Computed values

crystal; functional; magnetic moment per atom [μB per atom]
LuTc2 Laves phase; r2SCAN; 0.00